Simulation summary

formula & case & functional & remark & result \\
\hline
Si(100)-(2×1), with one H on each dimer atom & etch step (*Si)2(*SiH)CH + F2(g) → (*Si)2CHF + *SiHF (F2 breaking the C-Si dimer bond; C in place of the reacting Si atom), 1.18 nm² cell & r²SCAN+rVV10 & the product probably lies well above its usual form & post-reaction outward dipole of the simulation cell minus that of the pre-reaction surface (any gas-phase product excluded) -0.11 e Å \\
SiO$_{2}$ (amorphous, OH surface density 4.1/nm²) & etch step (*O)2SiF2 + CF4(g) → (*O)SiF3 + *OCF3 (CF4 breaking the Si-O back bond; once the site has reacted with 1 HF), Si site with initial bond lengths Si-F 1.57, 1.58 Å and Si-O 1.60, 1.61 Å, breaking the 1.61 Å bond, 1.45 nm² cell & r²SCAN+rVV10 & one patch of a glass that a learned potential made; one site of one small amorphous model; the surface is metastable, as it has a lower form & change in surface-normal dipole per cell with products adsorbed vs. the pre-reaction surface (outward positive) 0.03 e Å \\